Simulation summary

We ran r²SCAN on RuP3O9 (space group P-1) and found that its NN P–O separation is 1.49 Å and its NN Ru–O separation is 2.03 Å.